We ran r²SCAN on ErNb6Sn5 (R-3m) and found that its per-atom electron population of the occupied Sn(5p) states is 2.8 and its mean energy of the filled tin 5p states measured from the Fermi level is -2.83 eV. When HfZr₂Fe₉ (R3̄m) is calculated with r²SCAN, the d(log moment)/d(log volume) is 0.91 and the B is 156 GPa. We ran r2SCAN+U on Ba₂Cu₂CoAmO₇ (Pmm2) and found that its mean atoms-in-molecules (AIM) basin volume for Ba is 22.2 Å³, its mean atoms-in-molecules (AIM) basin volume for Cu is 9.7 Å³, its mean atoms-in-molecules (AIM) basin volume for Co is 12.4 Å³, its mean atoms-in-molecules (AIM) basin volume for Am is 15.7 Å³ and its mean atoms-in-molecules (AIM) basin volume for O is 12.2 Å³. When Li₂ZnRhF₈ (Cmmm) is calculated with r²SCAN, the μ_0M_s is 0.088 T. We ran r²SCAN on FeNiSb₄ (P2/m) and found that its shear modulus of elasticity is 46.3 GPa, its modulus of elasticity in tension is 117 GPa, its Poisson's ratio ν is 0.26, its theoretical density is 8.00 g/cm3, its B is 72.3 GPa and its elastic anisotropy (universal index) is 6.8. Measurements on Fe0.5Ni0.5Sb2 (alloy, loellingite, Pnnm) find a density of 8.12 g/cm³. When Sr₂Ni₃Sn₅ (Ibam) is calculated with r²SCAN, the mean atoms-in-molecules (AIM) basin volume for Sr is 19.0 Å³, the mean atoms-in-molecules (AIM) basin volume for Ni is 17.9 Å³ and the mean atoms-in-molecules (AIM) basin volume for Sn is 26.1 Å³. We ran r²SCAN on La₆O₅N (C2/m) and found that its shortest La–N bond length is 2.56 Å and its shortest La–O bond length is 2.57 Å. We ran r2SCAN+rVV10 on BiSbTe₂ (P3m1) and found that its per-atom electron population of the occupied Bi(6s) states is 1.9, its mean energy of the filled bismuth 6s states measured from the Fermi level is -11.41 eV, its per-atom electron population of the occupied Bi(6p) states is 2.8, its mean energy of the filled bismuth 6p states measured from the Fermi level is -3.83 eV, its per-atom electron population of the occupied Sb(5s) states is 1.9 and its mean energy of the filled antimony 5s states measured from the Fermi level is -9.33 eV. We ran r²SCAN on La₄PdAgAu₂ (R3̄m) and found that its interband part of Im ε(ω) at a photon energy of 0.5 eV is 56, its interband part of Im ε(ω) at a photon energy of 0.75 eV is 26, its interband part of Im ε(ω) at a photon energy of 1 eV is 19, its interband part of Im ε(ω) at a photon energy of 1.25 eV is 15, its interband part of Im ε(ω) at a photon energy of 1.5 eV is 13 and its interband part of Im ε(ω) at a photon energy of 2 eV is 14. When Sr₂SnBiAs (P2₁/m) is calculated with r2SCAN+rVV10, the b-axis hole effective mass is 0.70 m_0, the hole eff. mass (2° from ab-plane normal) is 1.5 m_0 and the hole eff. mass (2° from a) is 1.7 m_0. We ran r²SCAN on Ba₂AgAu₃In₄ (P4̄m2) and found that its mean atoms-in-molecules (AIM) basin volume for Ba is 27.7 Å³, its mean atoms-in-molecules (AIM) basin volume for Ag is 24.6 Å³, its mean atoms-in-molecules (AIM) basin volume for Au is 30.1 Å³ and its mean atoms-in-molecules (AIM) basin volume for In is 23.4 Å³. We ran r²SCAN on CaGa₄O₇ (Pmn2₁) and found that its calcium electric field gradient (Vzz) is 1.64 ×10²¹ V/m², its calcium electric field gradient (EFG) asymmetry parameter is 0.17, its magnitude of the Ca quadrupole coupling constant is 1.61 MHz and its highest Ca NQR frequency is 0.345 MHz. We ran r²SCAN on MgNiPtGa (I4̄m2) and found that its mean net atomic charge of Mg from Bader analysis is 1.62 e, its mean net atomic charge of Ni from Bader analysis is -0.32 e, its mean net atomic charge of Pt from Bader analysis is -1.61 e and its mean net atomic charge of Ga from Bader analysis is 0.32 e. When BaSrAuGe3 (Fmmm) is calculated with r²SCAN, the second-order elastic constant C44 is 24.7 GPa, the second-order elastic constant C55 is 47.4 GPa and the second-order elastic constant C66 is 32.9 GPa. When Rb₂HgZnF₆ (Fm3̄m) is calculated with r2SCAN + spin-orbit coupling, the magnitude of the valence-band spin splitting is 0.00 meV, the valence-band spin-splitting coefficient α is 0.00 eV Å, the SOC-induced conduction-band spin splitting is 0.00 meV and the spin-splitting parameter α of the conduction band is 0.00 eV Å. We ran r²SCAN on Y₂(CN₂)NCl (Cmmm) and found that its energy above the convex hull is 0.0 meV atom⁻¹, its E_coh per atom is 6.08 eV per atom and its theoretical density is 4.05 g/cm3. When CaMnB₂O₅ (P2₁/c) is calculated with r2SCAN+U, the per-atom electron population of the occupied Mn(3d) states is 5.2, the mean energy of the filled manganese 3d states measured from the valence band edge is -2.17 eV, the per-atom electron population of the occupied B(2p) states is 1.1, the mean energy of the filled boron 2p states measured from the valence band edge is -6.08 eV, the per-atom electron population of the occupied O(2p) states is 5.1 and the mean energy of the filled oxygen 2p states measured from the valence band edge is -4.28 eV. We ran r²SCAN on LaScP (P4/nmm) and found that its bulk resistivity times mean free path along the axis where the product is largest is 49.8 ×10⁻¹⁶ Ω m² and its transport spin polarisation is 55 %. We ran r²SCAN on Nb₃Al₂C (P4₁32) and found that its intensity reflection coefficient at 450 nm is 49 %, its intensity reflection coefficient at 550 nm is 53 %, its intensity reflection coefficient at 633 nm is 58 % and its intensity reflection coefficient at 650 nm is 58 %. We ran r²SCAN on Ti₂NiPdCu₂Al₂ (P4̄m2) and found that its L* (CIELAB colour) is 72, its CIELAB a* (+ red, − green) is 2, its CIELAB b* is 3 and its CIELAB chroma C* is 3. We ran r2SCAN+rVV10 on Cs₄AgIBr₂ (P2/m) and found that its E_form is -1.4 eV per atom. When VFeB₃ (Cmcm) is calculated with r²SCAN, the incompressibility is 276 GPa. We ran r2SCAN shifted to the HSE06 gap on NaSmSiO₄ (Pnma) (remark: 4f levels left out) and found that its direct absorption onset at α = 1 μm⁻¹ is 6.48 eV, its computed absorption onset relative to the band gap is 0.67 eV, its direct absorption onset at α = 10 μm⁻¹ is 7.24 eV, its optical absorption coefficient for vertical transitions at a wavelength of 589 nm is 0.00 per μm and its ideal solar cell efficiency η (thickness L = 0.5 μm, direct absorption) is 0.0 %. We ran r²SCAN on TaMoIr₆ (P4/mmm) and found that its plasma frequency ωp is 5.45 eV, its RMS Fermi velocity is 6.02 ×10⁵ m/s, its ρλ is 11.0 ×10⁻¹⁶ Ω m², its smallest principal plasma frequency is 5.32 eV, its maximum plasma frequency is 5.51 eV and its ρλ product along the best axis is 10.8 ×10⁻¹⁶ Ω m². We ran HSE on C₂₄H₁₉NO₅S (P1) and found that its computed lowest direct bandgap is 3.77 eV and its bandgap calculated with spin–orbit coupling (SOC) is 3.67 eV. When Ba2Pt4GaGe3 (P-4m2) is calculated with r²SCAN, the unscreened free-electron (Drude) plasma energy is 4.16 eV, the minimum unscreened ħω_p over polarizations is 3.16 eV, the ħω of the lowest plasmon is 12.53 eV, the plasmonic quality factor −ε1/ε2 at 633 nm is 0.53, the solar absorptivity of the opaque material is 39 % and the fraction of daylight transmitted by a 10-nm-thick film is 34 %. We ran r²SCAN on ScHf₇ (Immm) and found that its volume-specific absorption cross-section σ_abs/V of a small sphere in H₂O (400–700 nm) is 14 μm²/μm³ and its volume-specific absorption cross-section σ_abs/V of a small sphere in H₂O (700–1350 nm) is 3.8 μm²/μm³. We ran r²SCAN on Rh₆B₂P (C2/m) and found that its spectral extent of optical hyperbolicity is 0.00 eV and its average interband contribution to Im(ε) in the 800–2500 nm range is 34. When TlEu(CO₃)₂ (C2/c) is calculated with r²SCAN, the computed bandgap is 0.2 eV. We ran r2SCAN + spin-orbit coupling on Na2Ti(PO4)2 (P-3) and found that its Eg (r2SCAN+SOC) is 3.35 eV. We ran r2SCAN+rVV10 on Ag₂Br₃Cl (Pm) and found that its plasma frequency ωp is 2.09 eV, its RMS Fermi velocity is 3.05 ×10⁵ m/s, its ρλ is 38.3 ×10⁻¹⁶ Ω m², its smallest principal plasma frequency is 0.16 eV, its maximum plasma frequency is 2.88 eV and its ρλ product along the best axis is 21.8 ×10⁻¹⁶ Ω m². We ran r²SCAN on La12ZrIn3 (P4/mmm) and found that its volume is 33 Å³ per atom.